Formula  Space group  Theory  Remark  Formation energy referenced to the R-3m phases of Cd2HgO3 and Zn2HgO3 [meV per atom]
monoclinic ZnCd3Hg2O6  Cm, No. 8  DFT-PBEsol  doubtful: the cell and its end members may not have kept one structure  18.14